glassy InGaZnO4, O atom (bonded to 1 In, 1 Ga and 2 Zn at 1.88 to 2.44 Å), pristine, quenched model 7; LAK on r2SCAN geometries (remark: such values missed their lab check; a learned potential made the glass; the sign means little, as η is near 1); C_Q(¹⁷O) 2.09 MHz